Simulation summary

NaKInGaF₆ (space group F4̄3m) was studied in GGA-PBEsol, where its volume per atom equals 14.5 A^3/atom. Measurements on GeO2 (amorphous) find a Poisson's ratio of 0.21. Measurements on GeO2 (amorphous, vitreous) find a Young's modulus of 45 GPa (77 K). Measurements on GeO2 (rutile, P42/mnm) find a shear modulus of 150.9 GPa (293 K, Hill average of single-crystal elastic constants, ultrasonic pulse), a longitudinal speed of sound of 8.56 km/s (293 K, Hill average of single-crystal elastic constants, ultrasonic pulse) and a transverse speed of sound of 4.85 km/s (polycrystal). GeO2 (space group P1) was studied in GGA-PBEsol, where its shear modulus (VRH average) equals 8.70 GPa, its modulus of elasticity (Hill average) equals 23.90 GPa, its ν_VRH equals 0.373, its polycrystalline longitudinal sound velocity equals 3.806 km s⁻¹ and its transverse wave speed cT in a polycrystalline solid equals 1.714 km s⁻¹. Within revPBE0+SOC, La2LuScO6 (space group P-6m2) is found to have a theoretical Eg^dir of 3.831 eV. Within LDA, LiLuRuH₆ (space group F4̄3m) (remark: doubtful) is found to have a harmonic average of the effective mass of holes over crystal directions of 5.335 m₀. Within MS-PBEl, Al4NP2Sb (space group P3m1) is found to have a volume per atom of 20.0 A^3/atom. NbWMoS₆ (space group Cm) was studied in r²SCAN+rVV10, where its D(E) averaged from about 0.4 eV below to about 0.4 eV above EF equals 0.293 states/eV per atom. Al2B3P4As (space group R3m) was studied in PET-MAD-S 1.6 (machine-learned potential), where its volume per atom equals 15.4 A^3/atom. Within GGA-PBEsol, Sc₅Al₂N₇ (space group R3̄m) (biaxial ε∥ = +1%, (0001) plane) (remark: without LO-TO splitting) is found to have an ω_max(Γ) of 700 1/cm. CuAl₅ (space group Pmmm) was studied in PET-OMAD-S (machine-learned potential), where its softest optical mode frequency at q = 0 (negative if unstable) equals 98.35 1/cm. BiSbV₂O₈ (space group P2) (biaxial ε∥ = +3%, (100) plane) was studied in LDA, where its theoretical Eg equals 2.54 eV. In experiments on unstrained In2O3 (cubic, Ia-3), the band gap is 2.8 eV (direct). In2O3 (space group Pbcn) (+3% biaxial strain in the (010) plane, other dimensions held) was studied in LDA, where its theoretical Eg^dir equals 0.683 eV. HfZrGe₂O₈ (space group I4̄) was studied in GGA-PBEsol, where its shear modulus (VRH average) equals 93.65 GPa, its modulus of elasticity (Hill average) equals 247.0 GPa, its C11 equals 415.2 GPa, its C12 equals 175.7 GPa and its C13 equals 138.6 GPa. AgCd2AlSe4 (space group I-4) (at 2 GPa) was studied in MS1, where its volume per atom equals 26.0 A^3/atom. CdZn₂S₃ (space group P3m1) (+2.4% biaxial strain parallel to (112̄0), zero out-of-plane strain) was studied in PBE0@PBE, where its theoretical Eg equals 3.06 eV. Pt₃Sn₂S₂ (space group R3̄m) was studied in WC (remark: doubtful: it includes the strain energy of another functional's geometry), where its formation energy per atom equals -0.39 eV atom⁻¹. Cu₂InGaTe₄ (space group I4̄2m) (biaxial ε∥ = +0.5%, (001) plane) was studied in LDA, where its volume per atom equals 28.1 A^3/atom. Within HSE06, Zr₂TiV₃O₂ (space group Imm2) is found to have a theoretical Eg of 0.00 eV. Within HSE06, Z phase (NbCrN) (+1% [001] uniaxial strain) is found to have a softest optical mode frequency at q = 0 (negative if unstable) of 145.9 1/cm. Within GGA-PBEsol, Al₅C₃N (space group P6₃mc) is found to have a static dielectric constant of 15.3. Within r²SCAN, Fe3GaZn2 (space group P6/mmm) (remark: not the ground state) is found to have a net magnetization of 0.00 μB/atom. Within HSE06, Al₅AsSb₄ (space group Cm) is found to have a theoretical Eg of 1.66 eV. CrFe4Pt (space group F-43m) was studied in HSE06, where its formation energy per atom equals 0.01 eV atom⁻¹. Within GGA-PBEsol, CsAu₃Te₂ (space group P3̄m1) is found to have an average electron effective mass of 0.26 m₀. WOI₄ (space group I4/m) was studied in vdW-DF2, where its bulk modulus B0 equals 22 GPa.